With GW (G₀W₀@PBE), we obtain for B2 PdIn (biaxially strained by +3% in the (111) plane) a calculated band gap of 0.00 eV. In experiments on unstrained PdIn (B2, Pm-3m), the band gap is 0 eV (a metal, no gap).

Calculations on Li₂CdSTe [P3m1] with LDA yield a calculated band gap of 1.40 eV.

With HSE06, we obtain for Pd₃Ga₇ [Im3̄m] a calculated band gap of 0.00 eV.

Calculations on FeSnSi₂ [Cmcm] with PBEsol yield a calculated band gap of 0.00 eV.